Calculated properties

low-density amorphous structure of InGaZnO4 at 5.53 grams per cubic centimetre, O atom (of a hydroxyl; neighbours Ga at 1.95 Å (which has 4 O), Zn at 2.07 Å (5 O), Zn at 2.36 Å (5 O); H at 0.968 Å; 0.97 Å from the defect) at interstitial H (charge +1; as a hydroxyl; nearest metals Ga at 2.3 Å, Zn at 2.6 Å, Zn at 2.9 Å, Zn at 3.6 Å and Zn at 3.6 Å) / r2SCAN (remark: not checked against measurements; a learned potential made the glass; includes a lasting rearrangement of the glass; without the cell's charged background, about 0.2 eV higher per unit of positive charge; with the core hole its sign may differ) / initial-state O 1s binding-energy shift (relative to its element's mean in the defect-free film) 1.03 eV / initial-state O 1s binding-energy shift (relative to the same atom without the defect) 1.49 eV